First-principles data

Compound	Symmetry	Case	Method	Remark	Electron band mass [m_0]
ordered InAl0.5Ga0.5O3	R3, rhombohedral	(0001) plane strained biaxially by -3%, remaining dimensions unchanged	DFT-PBE	-	0.25
ordered In0.75Ga0.25Se0.5S0.5	P3m1, trigonal	-	r2SCAN+D3(BJ)	-	0.15
Mg2PbSe2S	Cmc21, orthorhombic	-	DFT (r2SCAN)	-	0.95
MgInAlO4	R3m, rhombohedral	ε_[1-100] = +1%, uniaxial	DFT-PBE	-	0.30
NaSbS2	R-3m, rhombohedral	-	LDA (VWN)	-	0.23
BaInAs	P3m1, trigonal	-	RPBE	-	0.44
ordered In0.5Ga0.25Al0.25N	Cm, monoclinic	ε_[100] = +1.5%, uniaxial	BLYP	-	0.11
Y4Sc2InBN8	Pm, monoclinic	-	DFT-PBE	-	0.41
InYAl2N4	P-42m, tetragonal	+0.5% (110) biaxial strain	DFT-PBEsol	-	0.21
CaHfO2S	P4/mmm, tetragonal	-	WC	-	0.44
YGaAlN3	P3m1, trigonal	-	DFT-PBE	-	0.39
HfGeSi2O8	Pm	+1.5% biaxial strain in the (010) plane	DFT-PBE	-	0.54
LuTlPI	R3m, rhombohedral	-	DFT-PBEsol	-	0.58
WMoTe4	P-6m2	-	r2SCAN+rVV10	-	0.47
CdZn2S3	P3m1	-	DFT-PBE	-	0.15
ScPb2BiO6	Fm-3m, cubic	-	DFT-PBE	-	0.46
Mg2Cd3Zn3O8	P3m1	+1.2% uniaxial strain along [0001]	DFT (LDA)	-	0.14
ordered Ba0.5Sr0.5TiO3	P4/mmm, tetragonal	+4.5% [110]/[001] shear strain	GLLB-SC	doubtful: the result may have an error that comes from the set-up or the analysis	0.77
ordered Sn0.1Si0.4Ge0.5	I-4, tetragonal	ε_[001] = +0.8%, uniaxial	DFT-PBEsol	-	0.26
ordered In0.5Ga0.5S0.25Se0.75	-	nanosheet	DFT-PBEsol	-	0.20
SnSi5C6	P31m, trigonal	-	DFT-PBE	-	0.40
Pb2AsTaO6	Amm2, orthorhombic	-	DFT-PBE	-	0.42
SrPbTi2O6	P4/mmm, tetragonal	+2.25% (001) biaxial strain	DFT-PBE	-	0.68
ordered Mg0.25Cd0.25Zn0.5O	P3m1, trigonal	-	DFT-PBE	-	0.17